Simulation summary

At the RPA@r²SCAN level, RuPd3Al4 (Im-3m) shows an enthalpy of mixing ΔH_mix from the Pm3̄m end members PdAl and RuAl of -23.41 meV/atom.